First-principles data

We ran DD-PBE0 on HSE06 geometries on Pt_i in α-quartz silica [P3221] (charge +1, spin 1/2, about C2 symmetry, nucleus: O with 2 Si at 1.61 to 1.63 Å, 2.67 Å from the atom with the most spin, mean of 2 alike) and found that its isotropic part of the ¹⁷O hyperfine tensor is -20.7 MHz, its ¹⁷O axial hyperfine parameter b with A∥ = a + 2b is -2.76 MHz, its CQ(¹⁷O) is -5.70 MHz and its local spin population from Voronoi analysis is 0.020 electrons.

When Fe_Hf in m-hafnium oxide (charge -1, spin 5/2, about C1 symmetry, nucleus: O with 1 Fe at 1.96 Å and 2 Hf at 2.02 to 2.11 Å, 1.96 Å from the atom with the most spin) is calculated with DD-PBE0 on HSE06 geometries, the isotropic part of the ¹⁷O hyperfine tensor is -14.3 MHz, the ¹⁷O axial hyperfine parameter b with A∥ = a + 2b is -2.90 MHz, the CQ(¹⁷O) is -1.58 MHz and the local spin population from Voronoi analysis is 0.146 electrons.